formula & symmetry & system & method & remark & result \\
\hline
Ni$_2$MnIn & P4/mmm & - & PBE & doubtful & relative energy E$_{rel}$ (reference: Fm-3m ordering) 25.53 meV per atom \\
Co$_2$ZrSi$_2$ & I4/mmm & uniaxially strained by -2.25% along [110] & r²SCAN & - & DOS near E$_F$ (about ±0.2 eV) 0.416 states/eV per atom; strain energy 7.712 meV per atom; stress along the uniaxial loading direction (positive for tension) -8.352 GPa \\